formula	symmetry	system	functional	remark	result
B20 NiSi	P213	(001) surface, 6.7 Å film	GGA-PBEsol	-	avg. NN distance r_NN 2.303 angstrom; separation of the film's two opposite outermost atomic planes 5.316 angstrom; minimum nearest-neighbour distance 2.270 angstrom
GaAg2Li	Fm-3m	neutral Ag antisite on the Li site (AgLi), 32-atom host supercell	GGA-PBEsol	-	N(E) within ~0.4 eV of E_F 0.290 states/eV per atom
Fe2CaPAs(100) slab	I4mm	thickness t = 3.9 Å	LDA	doubtful	IP 4.96 eV
SnO2	Pbca	neutral O vacancy (VO) (site 2 of 2), 48-atom host supercell	GGA-PBEsol	-	mean outward NN displacement Δr around the defect -0.027 angstrom; maximum host-atom displacement 0.174 angstrom